BaSrNBr in R3m, C dopant on a N site (C_{N}), site fraction 1/7 | PBE (remark: doubtful: it includes the strain energy of another functional's geometry) | substitution energy: 3.37 eV
Pt2Si in I4/mmm, Zn substituting for Si, 1 in 8 | PET-MAD-S 1.6 (machine-learned potential) (remark: doubtful) | substitution energy: 0.64 eV
HgCdS2 in P63mc, Te substituting for S (next to 3 Cd and 1 Hg), 1 in 16 | SevenNet-0 (machine-learned potential) | substitution energy: 0.40 eV
Mg2GeHfO6 in R3, Al substituting for Hf, 1 in 4 | r²SCAN+D3(BJ)-ATM (remark: doubtful: it includes the strain energy of another functional's geometry) | substitution energy: 4.20 eV
LiC in Immm, B dopant on a C site (B_{C}), site fraction 1/16 | MACE-MPA-0+D3(BJ) (machine-learned potential) | substitution energy: 1.98 eV
NbSnS2 in P63/mmc, P dopant on a S site (P_{S}), site fraction 1/16 | PBEsol | substitution energy: 1.45 eV
ordered SnAs0.75P0.25 in Pm-3m, Se dopant on a P site (Se_{P}), site fraction 1/4 | PBE (remark: doubtful) | substitution energy: -0.99 eV
Ge3Si7 in Cm, Al substituting for Ge (site 1 of 3), 1 in 9 | LDA (remark: doubtful: it includes the strain energy of another functional's geometry) | substitution energy: 0.76 eV
W2C in P-31m, S dopant on a C site (S_{C}) (site 1 of 2), site fraction 1/9 | PBEsol (remark: doubtful: it includes the strain energy of another functional's geometry) | substitution energy: 2.47 eV
Zr3SiO8 in Cmmm, Nb dopant on a Zr site (Nb_{Zr}) (site 2 of 2), site fraction 1/6 | AM05 (remark: doubtful: it includes the strain energy of another functional's geometry) | substitution energy: 2.61 eV
Ca2Be4As3P in P1, Te dopant on an As site (Te_{As}) (site 2 of 3), site fraction 1/15 | MACE-MPA-0 (machine-learned potential) | substitution energy: 0.39 eV
PbPSe3 in P21/c, I dopant on a Se site (I_{Se}) (site 1 of 3), site fraction 1/24 | MACE-MPA-0 (machine-learned potential) | substitution energy: -0.04 eV
SiO2 in P1, F dopant on an O site (F_{O}) (site 1 of 8), site fraction 1/16 | LDA (remark: doubtful: it includes the strain energy of another functional's geometry) | substitution energy: 2.98 eV
La2AuAgSb4 in P-4m2, Cu dopant on an Ag site (Cu_{Ag}), site fraction 1/4 | r2SCAN (remark: doubtful: it includes the strain energy of another functional's geometry) | substitution energy: 0.16 eV
InAl2N3 in P63mc, O dopant on a N site (O_{N}) (next to 1 Al and 3 In), site fraction 1/18 | MACE-MPA-0 (machine-learned potential) | substitution energy: -2.78 eV
Cu2O in Cmme, Cl dopant on an O site (Cl_{O}), +2.4% biaxial strain in the (110) plane, 1/8 doping | MACE-MPA-0 (machine-learned potential) | substitution energy: 2.53 eV
wurtzite CdS in P63mc, Bi substituting for S, 1 in 18 | PBEsol | substitution energy: 3.02 eV
NbMoAl10 in R-3, Ta dopant on a Mo site (Ta_{Mo}), site fraction 1/4 | PBE+rVV10L (remark: doubtful: it includes the strain energy of another functional's geometry) | substitution energy: 0.25 eV
ordered GaAs0.75Sb0.25 in R3m, Si dopant on an As site (Si_{As}) (site 2 of 3), site fraction 1/12 | PET-MAD-S 1.6 (machine-learned potential) | substitution energy: 1.08 eV
Li4Co3OF8 in Cm, Mn dopant on a Co site (Mn_{Co}) (site 2 of 3), site fraction 1/9 | PBEsol | substitution energy: -1.48 eV
alpha-Cs3Sb2Cl9 in P321, Bi dopant on a Sb site (Bi_{Sb}), site fraction 1/4 | MACE-MPA-0 (machine-learned potential) | substitution energy: -0.45 eV
Si4Ge3C in P-43m, Pb dopant on a Ge site (Pb_{Ge}), site fraction 1/12 | MACE-MPA-0 (machine-learned potential) | substitution energy: 1.02 eV
MgPbSSe in R3m, Sb substituting for S, 1 in 7 | PBE | substitution energy: 2.33 eV
ordered BiTe0.5Se0.5 in P3m1, Cl dopant on a Te site (Cl_{Te}) (site 3 of 3), site fraction 1/9 | PBE+D3(BJ) | substitution energy: -0.42 eV